DFT results

We ran RPA@r²SCAN on rhombohedral MoPd (R-3m) and found that its structural energy difference relative to the Pmma form is 143.0 meV atom⁻¹.
When CrRh (Pm-3m) is calculated with r²SCAN, the structural energy difference relative to the Pmma form is -125.1 meV atom⁻¹ and the νH is 0.376.
We ran r²SCAN-L on rhombohedral TaRh (R-3m) (remark: doubtful: it includes the strain energy of another functional's geometry) and found that its structural energy difference relative to the Pmma form is 259.1 meV atom⁻¹.